Computed values

Compound	Symmetry	Method	Remark	Result
La3YPt8	No. 160	r2SCAN meta-GGA	metallic, and in good metals electrons carry most of the heat	B/G ratio 2.35; vl 4.17 km/s; speed of sound (transverse waves) 2.17 km/s; average elastic wave velocity vm 2.43 km/s; TD 268 K; minimal lattice thermal conductivity (k_min) 0.65 W/mK
MgPd3Zn2	No. 123	r2SCAN meta-GGA	-	average net Bader charge per Mg atom 1.58 e; average net Bader charge per Pd atom -0.83 e; average net Bader charge per Zn atom 0.46 e
ordered Mg0.5Zn0.5In	No. 123	r2SCAN meta-GGA	-	absolute value of the nuclear quadrupole coupling constant of zinc 1.37 MHz; maximum zinc nuclear quadrupole resonance (NQR) frequency 0.412 MHz; EFG tensor eigenvalue Vzz for In 3.49 ×10²¹ V/m²; electric field gradient asymmetry η at the indium nucleus 0.38; absolute value of the nuclear quadrupole coupling constant of indium 65.2 MHz; maximum indium nuclear quadrupole resonance (NQR) frequency 10.7 MHz
Pd8SiSb2	No. 12	r2SCAN meta-GGA	-	Pd–Si nearest-neighbor distance 2.39 Å; Pd–Sb nearest-neighbor distance 2.62 Å
silver gallium sulfide	No. 33	r2SCAN meta-GGA	-	a-axis hole effective mass 0.52 m0; hole effective mass along [001] 2.2 m0; hole effective mass along b 2.2 m0
ordered BiAs0.5P0.5	No. 160	r2SCAN+rVV10	-	Bi 6s electron count per atom (filled states) 1.9; normalized first moment of the occupied Bi 6s projected density of states about EF -11.13 eV; Bi 6p electron count per atom (filled states) 2.7; normalized first moment of the occupied Bi 6p projected density of states about EF -3.80 eV; As 4s electron count per atom (filled states) 1.8; normalized first moment of the occupied As 4s projected density of states about EF -10.90 eV
TiAsSe4	C2/m	r2SCAN+rVV10	-	volume-specific absorption cross-section σ_abs/V of a small sphere in H₂O (400–700 nm) 12 μm²/μm³; volume-specific absorption cross-section σ_abs/V of a small sphere in H₂O (700–1350 nm) 5.9 μm²/μm³
Rb2CdAsH	No. 11	r2SCAN+rVV10	-	ΔE_hull 31 meV atom⁻¹; E_coh 2.08 eV/atom; density ρ 3.99 g/cc
BaY2MgO5	No. 71	r2SCAN meta-GGA	-	modulus of rigidity 81.0 GPa; modulus of elasticity 203 GPa; ν 0.25; density ρ 5.63 g/cc; inverse volume compressibility 137 GPa; universal anisotropy factor AU 0.66
Ru2In2Ga	P4/mbm	r2SCAN meta-GGA	-	real part of the dielectric function at 633 nm 6.7; ε″(633 nm) 14
TiNbAuAl	No. 47	r2SCAN meta-GGA	-	EFG tensor eigenvalue Vzz for Ti 3.17 ×10²¹ V/m²; electric field gradient asymmetry η at the titanium nucleus 0.02; absolute value of the nuclear quadrupole coupling constant of titanium 19.0 MHz; maximum titanium nuclear quadrupole resonance (NQR) frequency 4.06 MHz; EFG tensor eigenvalue Vzz for Nb 3.63 ×10²¹ V/m²; electric field gradient asymmetry η at the niobium nucleus 0.78
TbIrGe2	No. 71	r2SCAN meta-GGA	-	Ir–Ge nearest-neighbor distance 2.45 Å; dNN(Ge–Ge) 2.47 Å; Tb–Ge nearest-neighbor distance 2.94 Å; Tb–Ir nearest-neighbor distance 3.17 Å
AlTaO4	Pbcn	HSE06 hybrid DFT	-	calculated direct band gap 5.04 eV; calculated energy gap including spin-orbit interaction 4.98 eV; calculated direct band gap with SOC 5.01 eV
YCo2Sb2	No. 139	r2SCAN meta-GGA	-	atomic volume 19.3 Å³ per atom
MgNiRuGe	F-43m	r2SCAN meta-GGA	-	interband imaginary permittivity ε″ at 0.5 eV 46; interband imaginary permittivity ε″ at 0.75 eV 34; interband imaginary permittivity ε″ at 1 eV 27; interband imaginary permittivity ε″ at 1.25 eV 23; interband imaginary permittivity ε″ at 1.5 eV 19; interband imaginary permittivity ε″ at 2 eV 18
TaNi2Pt	No. 119	r2SCAN meta-GGA	-	interband imaginary permittivity ε″ at 0.5 eV 1.5; interband imaginary permittivity ε″ at 0.75 eV 14; interband imaginary permittivity ε″ at 1 eV 24; interband imaginary permittivity ε″ at 1.25 eV 24; interband imaginary permittivity ε″ at 1.5 eV 26; interband imaginary permittivity ε″ at 2 eV 27